Simulation summary

According to optB88-vdW, ordered CoGa₀.₅Al₀.₅ (space group #123) has a density of states within about 0.2 eV of the Fermi level of 0.650 states/eV per atom and a mean Fermi velocity of 2.381 10⁵ m/s.
According to BEEF-vdW, Ti₂WGe₂Si₄ (space group #21) has a density of states within about 0.2 eV of the Fermi level of 0.301 states/eV per atom.
At the r2SCAN level, TiMoGe₂Si₂ (space group #38) ([001] axis strained uniaxially by -1%) shows a volume of 14.5 Å³/atom.
At the PET-OMat-S (machine-learned potential) level, Ni₃InSn₂ (space group #191) ((0001)-plane biaxial strain: -1.5%) (remark: without LO-TO splitting) shows a top optical phonon of 257 cm-1.
At the r2SCAN level, CsInO2 (space group R3m) shows a density of 6.761 g/cm³, a mean distance to the nearest neighbour of 2.437 Å, a lattice constant a of 3.418 Å, a lattice constant c of 20.37 Å and a mean distance from the Cs site to its 6 nearest neighbours of 3.025 Å.
According to r2SCAN, LaLuAg2Cu2Zn6 (space group Imm2) (-1.6% biaxial strain in the (010) plane) has a volume of 16.9 Å³/atom.
According to r2SCAN, Ti₃Au₂NiInAl₂ (space group #38) has a density of states within about 0.2 eV of the Fermi level of 0.727 states/eV per atom.
According to HSE06, KAuF6 (space group R-3) has a calculated band gap of 4.43 eV.
At the HISS level, Gd2MnCo2 (space group Immm) (remark: not the ground state; doubtful: it relaxed to a cell whose proportions differ from the given one's by over 8%) shows a volume of 22.7 Å³/atom.
According to PBEsol0, CdHgZnSe3 (space group Pmm2) has a calculated smallest direct gap of 1.480 eV.
At the rVV10 level, Ca₂Fe₃CoSi₄ (space group #21) shows a density of states within about 0.4 eV of the Fermi level of 0.788 states/eV per atom, a spin polarisation near the Fermi level of -18.93 %, a largest spin moment on one atom of 0.684 μB and an energy of mixing from CaFe2Si2 and CaCo2Si2 in the I4/mmm structure of -4.715 meV/atom.
At the PBEsol level, SrCo₂In₂ (space group #139) shows a lowest optical phonon at the zone centre (negative if imaginary) of 106.3 cm⁻¹.